We ran LAK on PtPb4 [P4/nbm] (cell and coordinates from the r²SCAN meta-GGA) and found that its product of bulk resistivity and electron mean free path for current along a, with constant mean free path is 16.8 ×10⁻¹⁶ Ω m², its ρλ along the c axis at constant λ is 16.7 ×10⁻¹⁶ Ω m² and its ratio λ/⟨σ⟩ of mean free path to direction-averaged conductivity (constant λ) is 16.8 ×10⁻¹⁶ Ω m².
When the gas-phase dissociation GaCpMe2⁺ → GaMe2⁺ + Cp is calculated with ωB97M-V//ωB97X-D3(BJ) (remark: not checked against measurements), the dissociation energy D_0 is 1.09 eV.
We ran r2SCAN meta-GGA on H at the Σ9 (114)[1-10] symmetric tilt grain boundary in bcc Mo (interstitial, 4.75 solute atoms per nm²) and found that its smallest distance between an hydrogen atom and any molybdenum atom is 2.06 Å, its net Bader charge of the H solute atom is -0.45 e and its GB expansion along the plane normal, referenced to the clean GB is 0.07 Å.
We ran r2SCAN-D4//ωB97X-D3(BJ) on gaseous MoOCl(NEtMe)⁻ (doublet, anion of: chloro(ethylmethylamido)oxomolybdenum) and found that its E_elec(S = 3/2) − E_elec(S = 1/2) is 0.10 eV.
We ran r2SCAN+rVV10 on an isolated slab with 7 metal-atom layers built from bulk antipolar Pbca HfO2 in the (201) orientation (indexed with a = 10.0 Å, b = 5.2 Å, c = 5.0 Å, no adsorbates) (remark: not checked against measurements) and found that its σ_surf along the 5.21 Å cell vector (tension-positive convention) is -1.24 N/m, its surface stress perpendicular to the 5.21 Å cell edge (tensile positive) is 7.97 N/m and its magnitude of the surface stress fxy (x along the 5.21 Å cell edge) is 0.54 N/m.
When the reaction O-Si(nPr)Cl2* + H2O → O-SiCl2(OH)* + C3H8 (co-reactant's ligand exchange; following O-H* + Si(nPr)Cl3 → O-Si(nPr)Cl2* + HCl; the grafted Si is bonded to one O of the surface) on α-cristobalite SiO2(101) with 4.9 single Si-OH groups per nm² (1.63 nm² supercell) is calculated with ωB97M-V//r2SCAN+rVV10 with a CCSD(T) cluster correction (remark: not checked against measurements), the energy of adsorption before reaction, with negative values for bound states is -0.67 eV, the overall reaction energy, from separated reactants to separated products is -0.92 eV, the energy of reaction from isolated reactants to adsorbed products, before any product desorbs is -1.20 eV and the product desorption energy is 0.28 eV.
When the gas-phase dissociative electron attachment e⁻ + GaMeI2 → GaI2⁻ + CH3 is calculated with ωB97M-V//ωB97X-D3(BJ) (remark: not checked against measurements), the thermodynamic threshold (T = 0 K) is -0.24 eV.
We ran ωB97M(2) with measured sublimation enthalpies and rev-vdW-DF2's formation energy of the solid on the reaction Ni(PF3)4(g) + 1/2 [Al(N(CH3)2)3]2(g) → NiAl(s) + 4 PF3(g) + 3 CH3NCH2(g) + 3/2 H2(g) (remark: the same calculation in ωB97M-V missed its lab check) and found that its ΔH(298 K) of reaction is 7.67 eV.
When the manganese–strontium neutral-atom pair in isolation (best candidate found for the electronic ground state) is calculated with scalar-relativistic r2SCAN, the highest occupied orbital eigenvalue εH at 0.25 Å is -3.38 eV, the highest occupied orbital eigenvalue εH at 0.3 Å is -4.27 eV, the highest occupied orbital eigenvalue εH at 0.35 Å is -4.64 eV, the highest occupied orbital eigenvalue εH at 0.4 Å is -4.98 eV, the highest occupied orbital eigenvalue εH at 0.45 Å is -4.61 eV and the highest occupied orbital eigenvalue εH at 0.5 Å is -4.00 eV.
We ran HISS on a Rh interstitial defect (Rh_i) in α-Al2O3 (total magnetic moment 0 μB for q = +3 and 1 μB for q = +2, metastable configuration at q = +2) (remark: such values missed their lab check) and found that its relaxation energy in charge state +3, from the equilibrium geometry of charge state +2 is 1.66 eV, its electron–phonon coupling strength (Huang–Rhys factor) in charge state +3, from the geometry of charge state +2 is 21, its effective phonon energy at charge +3, +3/+2 configuration coordinate is 73 meV, its relaxation energy in charge state +2, from the equilibrium geometry of charge state +3 is 1.74 eV, its electron–phonon coupling strength (Huang–Rhys factor) in charge state +2, from the geometry of charge state +3 is 23 and its effective phonon energy at charge +2, +3/+2 configuration coordinate is 69 meV.
When Al on the Hf sublattice paired with a missing O atom at the 180° ferroelectric domain wall on (010) in polar orthorhombic (Pca2₁) HfO2 (with tetragonal displacements inverted across the wall and no slip of the polar layers, giving local Pbca order, defect associate of charge +1 occupying (0, 0, 0) and (0.25, -0.25, -0.25) in reduced coordinates of the nonpolar parent, 3-fold oxygen site, 53 Å² of wall per associate, wall motion taking oxygen across the cation plane) is calculated with r2SCAN+rVV10 (remark: not checked against measurements), the intrinsic domain-wall motion barrier (no defect) for the same wall area is 0.826 eV.
When gaseous Mg(OAc)⁻ (anion of: (acetato)magnesium) is calculated with ωB97M-V//ωB97X-D3(BJ), the multiplicity of the most stable spin state is 1.